We ran r2SCAN+rVV10 on the (100) surface of C8HN4O2Rb (space group P21/c) (terminated by a half layer of OH, with a half layer of RbCN2, a half layer of CN, a half layer of C, a half layer of CO, a half layer of CN, a half layer of C, a half layer of C, a half layer of CN, a half layer of CO, a half layer of C, a half layer of CN, a half layer of RbCN2, a half layer of OH and OH beneath, from the bulk band edges) and found that its ionization potential is 5.54 eV.
When the (10-3) surface of NdK2P2S7 (space group P21/c) (terminated by a half layer of S, with a half layer of K4S8, a half layer of S and P beneath, from the bulk band edges) is calculated with HSE06 (remark: 4f levels left out), the ionization potential is 6.15 eV.
When the (001) surface of Rb4B9S9 (space group P-1) (Rb-terminated, with S beneath, from the bulk band edges) is calculated with r²SCAN, the ionization potential is 4.77 eV.
We ran r²SCAN on the (101) surface of chalcopyrite CuBSe2 (space group I-42d) (ending in Cu over Se, from the bulk band edges) and found that its ionization potential is 4.68 eV.
When the (01-12) surface of MgCN2 (magnesium carbodiimide) (space group R-3m) (N-terminated, with MgC beneath, from the bulk band edges) is calculated with r²SCAN, the ionization potential is 5.63 eV.
We ran HSE06 on the (111) surface of Ca3ZnO4 (space group P4/mmm) (ending in CaO over ZnO, from the bulk band edges) and found that its ionization potential is 4.82 eV.
When the (100) surface of Ti2SrO5 (space group C2) (O-terminated, with Sr beneath, from the bulk band edges) is calculated with r²SCAN, the ionization potential is 6.69 eV.
We ran r²SCAN on the (001) surface of Mo2Ba5N7 (space group P-1) (MoN-terminated, with BaN beneath, from the bulk band edges) and found that its ionization potential is 3.24 eV.
We ran r²SCAN on the (0001) surface of BiRu2O6 (space group P-31m) (ending in half a plane of Bi over 3 O, from the bulk band edges) and found that its ionization potential is 4.28 eV.
When the (01-12) surface of ScYBa3S6 (space group R-3c) (terminated by a half layer of BaY, with S beneath, from the bulk band edges) is calculated with HSE06, the ionization potential is 4.03 eV.
When the (110) surface of GaCd2CuSe4 (space group I-42m) (CuGaSe2-terminated, with Cd2Se2 beneath, from the bulk band edges) is calculated with HSE06, the ionization potential is 5.91 eV.
When the (010) surface of TaMnLaSrO6 (space group Pc) (O-terminated, with O beneath, from the bulk band edges) is calculated with r2SCAN+U, the ionization potential is 5.13 eV.